PBEsol gives the zirconium tin oxide Zr3SnO (space group Pm-3m, cubic) a lowest zone-center optical phonon frequency (negative if imaginary) of 122.2 cm-1.

MACE-MPA-0 (machine-learned potential) predicts that Cs2NaFeCl6 double perovskite (+0.75% shear strain between [001] and [110]) has a lowest zone-center optical phonon frequency (negative if imaginary) of 32.39 cm-1.

r²SCAN+D3(BJ)+SOC gives HfTi2S5Se (space group P3m1, trigonal) a D(E) averaged from about 0.2 eV below to about 0.2 eV above EF of 0.113 states/eV per atom.

r2SCAN gives La4Ga4O4Se3S5 (space group Pm, monoclinic) an average electron effective mass of 0.85 m0.

HSE06 gives L12 MnNi3 (space group Pm-3m) an enthalpy of formation of -0.25 eV/atom.

HSE06 predicts that Cu2TlBSe4 (space group I-4) has a hole effective mass (harmonic mean over directions) of 0.206 m0.

r2SCAN gives the Ti-V compound TiV5 (space group C2/m, monoclinic) a D(E) averaged from about 0.2 eV below to about 0.2 eV above EF of 1.641 states/eV per atom.

PBEsol gives the strontium calcium oxide SrCaO2 (space group I41/amd, tetragonal) a Voigt–Reuss–Hill shear modulus of 67.03 GPa, a VRH Young's modulus of 165.3 GPa, an elastic stiffness coefficient c11 of 198.2 GPa, an elastic stiffness coefficient c12 of 52.10 GPa and an elastic stiffness coefficient c13 of 54.70 GPa.